- SrMg$_3$SnN$_4$ [Cm, monoclinic]: DFT-HSE06 calculated bandgap energy 2.10 eV
- Ga3Al2P3Sb2 [Imm2], -3% biaxial strain in the (001) plane, other dimensions held: DFT-PBEsol energy relative to the unstrained structure 22.39 meV per atom, direction-averaged in-plane stress σ$_{ip}$ (positive for tension) -5.487 GPa